Computed values

Crystal, Case, Method, Remark, log10 of the gas-surface reaction rate in s⁻¹ per free site at a reactant gas pressure of 1 Torr and 800 °C, log10 of the gas-surface reaction rate in s⁻¹ per free site at a reactant gas pressure of 1 Torr and 1000 °C, log10(k/s⁻¹) from the adsorbed state at 400 °C, log10(k/s⁻¹) from the adsorbed state at 600 °C, log10(k/s⁻¹) from the adsorbed state at 800 °C, log10(k/s⁻¹) from the adsorbed state at 1000 °C
clean Si(001)-(2×1) with rebonded SB steps, "reaction H2O(g) → OH* + H* (dissociative adsorption) at the two atoms of the upper terrace's last dimer (bare Si and bare Si), 4.73 nm² cell", transition-state theory on r2SCAN+rVV10, "this method missed its lab check on barriers; the steps were kept buckled, though a level form with spins is lower in some methods", 4.6, 4.3, 9.9, 10.6, 11.0, 11.3